Calculated properties

1. Mg<sub>3</sub>CdS<sub>4</sub> in No. 65: DFT-PBEsol calculated smallest direct gap 1.569 eV
2. Mg<sub>3</sub>CdSe<sub>4</sub> in No. 166: DFT-PBEsol calculated smallest direct gap 1.383 eV